First-principles data

Calculations on GaCrF4 (space group C2/c, no. 15) with r2SCAN+U yield a ⟨V_Bader⟩(Ga) of 20.8 Å^3, a ⟨V_Bader⟩(Cr) of 7.5 Å^3 and a ⟨V_Bader⟩(F) of 13.0 Å^3.
With r2SCAN+U, we obtain for K3Ni2Cl7 (space group I4/mmm, no. 139) a ⟨V_Bader⟩(K) of 21.2 Å^3, a ⟨V_Bader⟩(Ni) of 10.1 Å^3 and a ⟨V_Bader⟩(Cl) of 29.2 Å^3.